Simulation summary

* Fe₂CrO₄ (iron chromium oxide) [Imma]: r2SCAN E_f -1.90 eV per atom
* GaPO₄ [I-4]: PBE (remark: without LO-TO splitting) top zone-centre optical mode 1011 cm⁻¹
* Ca₂ZrTiO₆ (calcium zirconium titanium oxide) [P4mm]: revTPSS (remark: doubtful: it includes the strain energy of another functional's geometry) ΔE (vs. P4/mmm phase) -45.45 meV atom⁻¹
* Y2Re4SiGeC2 [Amm2], +0.8% biaxial strain in the (001) plane: PBEsol mean atomic volume 15.7 Å^3/atom